- clean (100) surface of TiN, one impact of a neutral 25 eV Xe atom, incidence along the surface normal, lateral distance 1.08 Å to an N at the top and 1.12 Å to a Ti 0.2 Å below the top, slab temperature 0 K, at peak projectile force: RPBE on r²SCAN geometries (remark: not checked against measurements; one trajectory, not a mean) PE vs. resting slab + distant projectile 11.76 eV